Calculated properties

Mn segregated to the (21-31) twin boundary of hcp Ru (Ru substitutional site, 3.5 Å off the boundary plane, 1 solute/0.93 nm²) was studied in r²SCAN (remark: this method missed its lab check), where its segregation energy from a substitutional site in bulk Ru (negative if bound) equals -0.17 eV.